Calculated properties

formula & system & functional & remark & result \\
\hline
*RuOF$_4$ → *RuOF$_3$ + *F on Ru(0001) predosed with oxygen to 9.8 atoms nm⁻² & slab area 1.02 × 10⁻¹⁴ cm² per cell & RPBE//rev-vdW-DF2 & the layer rearranges into a higher form than its reference, and a lower one may exist; the barrier may be too high, as the path starts above the reactants' lowest state; the path may rise further; only an estimate, as no saddle converged & forward activation barrier from the adsorbed reactant 0.72 eV \\
Ti(C$_6$H$_6$)$_2$(NH$_3$)* → Ti(C$_6$H$_6$)(NH$_3$)* + C$_6$H$_6$* on N/Ti-terminated TiN(100) & - & rev-vdW-DF2 & this method puts whole depositions too far uphill & reaction energy with each species adsorbed separately -0.74 eV \\
F_Se in a puckered SnSe single layer without substrate & - & r²SCAN+rVV10+SOC & such values missed their lab check & (+1/-1) transition level above the valence band 0.92 eV; (+1/-1) transition level below the conduction band 0.39 eV; ε(+1/-1) vs. vacuum -3.73 eV \\
amorphous InGaZnO4 with 6.9 OH per nm² & band of the bend of OH bonded to two Zn (the higher in wavenumber of 2 such; one mode per cell) at the reacting site after the step O-H* + SiH3(NiPr2) → O-SiH3* + HNiPr2, 1.2 nm² cell & DFT (PBEsol) & such values missed their lab check in r2SCAN+rVV10; one small patch, and a learned potential made the glass; the product may have lower forms & wave number (harmonic) 876 cm⁻¹ \\
4H-SiC(0001), with one OH on each top Si atom & ordered monolayer of the silanetriol C11H27NO3Si (O-H* + R-Si(OH)3 → O-Si(OH)2R* + H2O, R = 11-aminoundecyl), 4.88 molecules per nm², 2 per cell & r²SCAN+rVV10 on rev-vdW-DF2 geometries & not checked against measurements; on the hexagonally stacked one of this polytype's two terraces; the silanes aren't cross-linked & per-molecule reaction energy ΔE$_r$ (from the uncoated surface and gaseous reactant, ΔE$_r$ < 0 favorable) -0.88 eV \\
diamond (C) & nitrogen substitutional complexed with a germanium substitutional, lowest-energy structure taken separately for each charge & DD-r²SCAN & - & P$_{min}$ (q = +1, E$_F$ at VBM), lowest principal value of the elastic dipole tensor P$_{ij}$ (P > 0 for expansion) 28.3 eV; median eigenvalue of P$_{ij}$ for q = +1 and E$_F$ = E$_v$ (positive = lattice expansion) 31.6 eV; maximum principal elastic dipole, charge +1, E$_F$ − E$_{VBM}$ = 0 (positive for expansion) 31.6 eV \\
H$_2$SO$_5$-induced Si–C bond oxidation in aqueous medium for a cluster mimicking low-k SiOC:H (Si(OH)F$_2$-CH$_3$) & 3 more explicit waters, c(etchant) = 1 mol/L, etchant preassembled, oxidation in multiple steps & r²SCAN-D4/SMD//B3LYP-D4 & this method missed its lab check; the change with temperature is unreliable; B3LYP-D4 and ωB97M-V disagree, so the saddle may be misplaced & log10 of the Eyring rate constant per bond (s⁻¹) at 80 °C and 1 M preassociated etchant -0.5; log10 of the Eyring rate constant per bond (s⁻¹) at 130 °C and 1 M preassociated etchant 0.0 \\
α-cristobalite SiO2(101) with 4.9 single silanols per nm² & reaction In-O-H* + Sn(NMe2)4 → In-O-Sn(NMe2)3* + HNMe2 (next cycle's ligand exchange; following O-H* + InMe3 → O-InMe2* + CH4 and then O-InMe2* + H2O → O-InMe(OH)* + CH4 and then O-InMe(OH)* + H2O → O-In(OH)2* + CH4; the grafted In is bonded to one O and one OH of the surface), 1.63 nm² cell & HSE06-D3(BJ)//r²SCAN+rVV10 & r2SCAN+rVV10 missed its lab check on barriers; a barrierless path may exist; a higher saddle may lie on the way; a lower path may exist; the starting surface has a lower form & intrinsic activation energy (adsorbed state to transition state) 0.55 eV; transition state energy E$_{TS}$ referenced to the non-interacting reactants -1.49 eV; backward activation energy from the adsorbed product complex 0.63 eV; overall barrier E$_b$ (biggest climb from any state to a downstream state, up to and including desorption) 0.60 eV \\
amorphous Ga-Zn-O with Ga:Zn = 5:1 & O atom (bonded to 3 Ga; 2.58 Å from the defect) at an O vacancy (charge 0; the missing O was bonded to 3 Ga; nearest metals Ga at 1.5 Å, Ga at 1.6 Å, Ga at 2.8 Å, Ga at 3.1 Å and Ga at 3.7 Å) & r2SCAN meta-GGA & not checked against measurements; a learned potential made the glass; with the core hole its sign may differ & initial-state contribution to the O 1s binding energy shift from the average over O atoms in the defect-free film -0.11 eV; initial-state chemical shift of the O 1s XPS binding energy from the same atom's defect-free value 0.06 eV \\
aqueous Zr(OH)$_2$F-OZr(OH)$_3$ + HF$_2$⁻ reaction (Zr–O cleavage, ZrO$_2$ cluster model) & extra explicit H2O: 3, etchant: 1 mol/L, path: alternative to lowest found, mechanism: metal binds incoming group first & PBE0-D3(BJ)/SMD//B3LYP-D4 & this method missed its lab check; the metal has fewer neighbors than in many solids, so may react far more easily than its film; the metal may hold too few waters; ωB97M-V's barriers on metals are below measured ones; forms with a further bridge, which can be much lower, were left out & Gibbs free energy barrier at 25 °C (largest rise from the reactants or any preceding minimum) 51.3 kJ/mol \\
oxidation of the Ge–Si bond in SiGe (modeled by the cluster GeH$_2$(OH)-SiH$_3$) by H$_2$O$_2$ combined with HCl in aqueous solution & 3 more explicit waters, c(etchant) = 1 mol/L, etchant preassembled, oxidation in multiple steps & PBE0-D3(BJ)/SMD//B3LYP-D4 & this method missed its lab check; the change with temperature is unreliable; ωB97M-V's barriers for Ge and SiGe are far above those from measured etch rates & log10 of the Eyring rate constant per bond (s⁻¹) at 80 °C and 1 M preassociated etchant -1.4 \\
pseudomorphic Si/Si$_{0.75}$Ge$_{0.25}$(001) & Si atom (bonded to 1 H at 1.67 Å, 3 Si at 2.34 Å and 1 Ge at 2.59 Å; bonded to the added H; 7.8 Å into the Si0.75Ge0.25 from the other interface) at interstitial H (charge -1; 7.7 Å into the Si0.75Ge0.25 from the interface) in a stack & r²SCAN ΔSCF on HSE06 geometries & atoms' shifts narrowly missed their lab check; one small model of the interface; the frozen core made Si's shifts 12% too large in test molecules & Si 2p XPS chemical shift relative to the average binding energy inside defect-free Si$_{0.75}$Ge$_{0.25}$ -0.42 eV \\